DFT results

## CCCHCCHCC adsorbed on Ru(10-15)
rev-vdW-DF2 results
remark: this method missed its lab check
formation energy (reference species: CH4(g), H2(g)): 7.21 eV

## CH2CH(C)O adsorbed on Mo(321)
optB88-vdW//rev-vdW-DF2 results
remark: the same calculation in rev-vdW-DF2 missed its lab check
ΔEf (vs. CH4(g), H2O(g), H2(g)): 1.53 eV